According to rVV10, C₃₆H₃₂O₄ (space group P1̄) (at 3 GPa) has a maximum first-shell H–neighbour separation r_max of 1.098 Å and a (V − V_0)/V_0 of -12.73 %.
At the HSE06+D3 level, C₁₆H₁₁N₃ (space group P1̄) shows a maximum first-shell H–neighbour separation r_max of 1.084 Å.
According to r2SCAN+D3(BJ), C6H3F3 (space group C2/c) (at 3 GPa) has a maximum first-shell H–neighbour separation r_max of 1.077 Å and a (V − V_0)/V_0 of -15.12 %.
According to HSE06+D3, C₁₀H₈N₆ (space group P2₁) (at 0.5 GPa) has a maximum first-shell H–neighbour separation r_max of 1.083 Å and a (V − V_0)/V_0 of -3.961 %.
According to HSE06+D3, C18H4F4N4S4 (space group P-1) (at 3 GPa) has a maximum first-shell H–neighbour separation r_max of 1.080 Å and a (V − V_0)/V_0 of -14.47 %.
According to r2SCAN+D3(BJ), C14H16N2O6 (space group P-1) (at 4 GPa) has a maximum first-shell H–neighbour separation r_max of 1.096 Å and a (V − V_0)/V_0 of -14.49 %.
At the r2SCAN+D3(BJ) level, C₂H₆N₁₀O₂ (space group P1̄) (at 6 GPa) shows a maximum first-shell H–neighbour separation r_max of 1.053 Å and a (V − V_0)/V_0 of -14.87 %.
At the r2SCAN+D3(BJ) level, C2H8N4O3 (space group P21/c) (at 1 GPa) shows a maximum first-shell H–neighbour separation r_max of 1.031 Å and a (V − V_0)/V_0 of -4.622 %.
According to r2SCAN+rVV10, Sn₂H₂Cl₄ (space group P2₁/c) (at 1.5 GPa) has a maximum first-shell H–neighbour separation r_max of 1.694 Å and a (V − V_0)/V_0 of -10.19 %.
According to r2SCAN+D3(BJ), C12H12S4 (space group P21/c) (at 4 GPa) has a maximum first-shell H–neighbour separation r_max of 1.093 Å and a (V − V_0)/V_0 of -14.74 %.
According to r2SCAN+D3(BJ), C3H3IN2O3 (space group P21/m) (at 1.5 GPa) has a maximum first-shell H–neighbour separation r_max of 1.089 Å and a (V − V_0)/V_0 of -10.32 %.
According to HSE06+D3, C₆H₁₁NSe₅ (space group P1) (at 4 GPa) has a maximum first-shell H–neighbour separation r_max of 1.502 Å and a (V − V_0)/V_0 of -18.01 %.
At the r2SCAN+D3(BJ) level, C₃₁H₁₆Br₂N₉ (space group P1̄) (at 1.5 GPa) shows a maximum first-shell H–neighbour separation r_max of 1.088 Å and a (V − V_0)/V_0 of -9.068 %.
At the r2SCAN+D3(BJ) level, CH8N4O4S (space group P-1) shows a maximum first-shell H–neighbour separation r_max of 1.052 Å.
At the HSE06+D3 level, n-decane (C₁₀H₂₂) (at 2 GPa) shows a maximum first-shell H–neighbour separation r_max of 1.095 Å and a (V − V_0)/V_0 of -12.06 %.
According to HSE06+D3, C₄H₃N₃ (space group Pc) has a maximum first-shell H–neighbour separation r_max of 1.077 Å.
According to r2SCAN+D3(BJ), C₂₀H₁₀N₄O₂ (space group P1̄) (at 3 GPa) has a maximum first-shell H–neighbour separation r_max of 1.083 Å and a (V − V_0)/V_0 of -11.57 %.
At the r2SCAN+D3(BJ) level, C11H20N2O3 (space group P1) shows a maximum first-shell H–neighbour separation r_max of 1.095 Å.
According to r2SCAN+D3(BJ), C₁₆H₈N₂ (space group P1̄) (at 3 GPa) has a maximum first-shell H–neighbour separation r_max of 1.081 Å and a (V − V_0)/V_0 of -13.28 %.
According to r2SCAN+D3(BJ), C₂₂H₈S₆ (space group P1̄) (at 0.5 GPa) has a maximum first-shell H–neighbour separation r_max of 1.083 Å and a (V − V_0)/V_0 of -3.292 %.
At the HSE06+D3 level, C₄H₁₀N₂O₄ (space group P2₁2₁2₁) (-1.5% biaxial strain in the (001) plane) shows a maximum first-shell H–neighbour separation r_max of 1.093 Å.
According to HSE06+D3, C₁₀H₄Cl₂N₂S (space group P1̄) has a maximum first-shell H–neighbour separation r_max of 1.083 Å.
At the HSE06 level, Sr2SnH8 (space group C2/m) (+1% biaxial strain in the (001) plane) shows a maximum first-shell H–neighbour separation r_max of 2.426 Å and a strain perpendicular to the (001) plane of -0.510 %.
According to HSE06+D3, C₆H₂F₄O₂ (space group P2₁/c) (at 0.5 GPa) has a maximum first-shell H–neighbour separation r_max of 0.985 Å and a (V − V_0)/V_0 of -3.567 %.
At the r2SCAN+D3(BJ) level, C₆H₅I₂N (space group P2₁2₁2₁) shows a maximum first-shell H–neighbour separation r_max of 1.084 Å.
At the HSE06 level, H₄Hg₂N₂BrCl (space group Pmm2) shows a maximum first-shell H–neighbour separation r_max of 1.022 Å.
According to r2SCAN+D3(BJ), C₁₂H₉NOS₂ (space group P2₁/c) (at 2 GPa) has a maximum first-shell H–neighbour separation r_max of 1.088 Å and a (V − V_0)/V_0 of -10.90 %.
According to HSE06+D3, C12H6N2O2S (space group P21/c) (at 2 GPa) has a maximum first-shell H–neighbour separation r_max of 1.082 Å and a (V − V_0)/V_0 of -11.30 %.
At the HSE06+D3 level, C₃H₅N₉ (space group P1̄) shows a maximum first-shell H–neighbour separation r_max of 1.092 Å.
According to r2SCAN+D3(BJ), C₁₀H₂₀MgO₁₂ (space group P1̄) (at 1 GPa) has a maximum first-shell H–neighbour separation r_max of 1.095 Å and a (V − V_0)/V_0 of -4.227 %.
At the HSE06+D3 level, C6H18Cl4P2Si (space group P21/c) (at 1 GPa) shows a maximum first-shell H–neighbour separation r_max of 1.091 Å and a (V − V_0)/V_0 of -6.540 %.
At the HSE06+D3 level, C₆H₁₀Br₂HgN₂S₄ (space group P1̄) (at 3 GPa) shows a maximum first-shell H–neighbour separation r_max of 1.093 Å and a (V − V_0)/V_0 of -15.77 %.